* Ta4MoW3N4 (I4mm, No. 107): PET-OMat-S (machine-learned potential) transverse speed of sound in a polycrystal 3.179 km/s, elastic Debye temperature 453.1 K
* Fe8N (I4/mmm), (101) surface, 4.1 Å film: MACE-MPA-0 (machine-learned potential) surface energy 2.39 J/m2
* Rh2AgSi (P4/mmm, No. 123), (110) surface plane, 8.1 Å film: LDA (VWN) calculated band gap 0.00 eV
* Ta6GeSe11 (P-62m, No. 189), close pair: r2SCAN+D3(BJ) density of states within about 0.4 eV of the Fermi level 0.606 states/eV per atom, interaction energy of the pair (negative for attraction) -0.508 eV
* Sr2In2Al (C2/m, No. 12): OFR2 (remark: doubtful: it includes the strain energy of another functional's geometry) formation energy -0.47 eV/atom
* BaIn2S2Se2 (Cccm, No. 66): HSE06 lattice constant a 6.703 Å, lattice constant b 11.32 Å, lattice constant c 11.23 Å
* HfNbNiSi2 (C2/m, No. 12), (010) surface plane, 5.7 Å film: PBEsol surface energy 2.65 J/m2
* In3Al2NP4 (Cm), (010) surface, 3.9 Å film: r2SCAN calculated smallest direct gap 2.514 eV
* SrNiGa3 (I4mm, No. 107): r2SCAN+rVV10 volume 18.8 Å³/atom
* ScHf2Zr3N6 (C2/m, No. 12): r2SCAN lattice constant a 5.562 Å, lattice constant b 9.631 Å, lattice constant c 5.590 Å, density 8.929 g/cm³, mean distance to the nearest neighbour 2.256 Å, β of the conventional cell 109.3 °
* Co3Sn4 (R-3m), (0001) surface, 8.8 Å film: PBEsol calculated band gap 0.00 eV
* W3MoSe3Te5 (P3m1, No. 156), vanadium on the tungsten site (next to 6 Se), 1 in 9: rVV10 substitution energy -0.54 eV
* AsSeCl (C2/m, No. 12): HSE06+D3 mean spacing of the layers 6.304 Å
* HfCu2 (I4/mmm), Mn substituting for Hf, 1 in 9: r2SCAN substitution energy 0.21 eV
* HfO2 (Pca21), (110) surface, 7.2 Å film: LDA (remark: doubtful: it includes the strain energy of another functional's geometry) surface energy 1.85 J/m2
* IrCo, thin (010)-oriented layer, about 8 Å thick ({0001} on the underlying hexagonal axes), with Ni for the outermost Co: HSE06 (remark: doubtful) work function 4.90 eV
* Cd6Te5Se (I222, No. 23): LDA (remark: doubtful: it includes the strain energy of another functional's geometry) formation energy -0.31 eV/atom
* AgCuGa2Se4 (Amm2, No. 38): revTPSS volume 23.4 Å³/atom
* ZrNi2Si2 (I4/mmm, No. 139), vanadium on the silicon site, 1 in 10: r2SCAN substitution energy 2.85 eV
* KCNSe (P2_1/c, No. 14), sodium on the potassium site (NaK), 1 in 8: r2SCAN+D3(BJ) (remark: doubtful: the cell isn't fully relaxed) calculated widest gap near the Fermi level 4.287 eV, calculated gap between filled and empty levels 4.287 eV
* TaNb2Si2 (P4/mbm), neutral Nb vacancy, 30-atom cell, from the pure elements: r2SCAN+D3(BJ)+SOC formation energy 2.85 eV
* Rh3Zn (I4/mmm, No. 139), mercury on the zinc site (HgZn), 1 in 8: r2SCAN+SOC density of states within about 0.4 eV of the Fermi level 0.851 states/eV per atom
* LaVN2 (P3_121, No. 152), (10-10) surface plane, 11.2 Å film: HSE12s (remark: doubtful: it includes the strain energy of another functional's geometry) surface energy 0.66 J/m2
* Ti2TaMn (P4/mmm, No. 123): r2SCAN density of states within about 0.4 eV of the Fermi level 0.962 states/eV per atom
* LaZrNi4Ga2 (P-6m2, No. 187), iron on the nickel site (FeNi) (10-fold site), 6.25% Fe: GAM density of states within about 0.4 eV of the Fermi level 0.772 states/eV per atom
* Ca6AgGa5 (Cmmm, No. 65), (010) surface plane, 23.0 Å film: PBEsol calculated band gap 0.00 eV
* RbNaMgO2, thin (001)-oriented layer, about 9 Å thick (on the ordered crystal's own axes): rVV10 ionization potential 3.67 eV
* Zn3Se2Te (P6_3mc, No. 186), (10-10) surface plane, 3.5 Å film: LDA (remark: doubtful: it includes the strain energy of another functional's geometry) surface energy 0.46 J/m2
* Na3PS4 (Pmn21): TPSS (remark: doubtful: it includes the strain energy of another functional's geometry) formation energy -0.88 eV/atom
* Pd2Si (P31m, No. 157), cobalt on the palladium site (CoPd) (4-fold site), 1 in 18: HSE06 substitution energy 1.60 eV
* kotulskite (PdTe), (10-10) surface plane, 7.2 Å film: HSE06 (remark: doubtful) work function 4.92 eV
* Sc5BiSe4 (Immm, No. 71), neutral selenium vacancy defect (VSe) (site 2 of 2), 30-atom cell: PBEsol density of states within about 0.4 eV of the Fermi level 0.578 states/eV per atom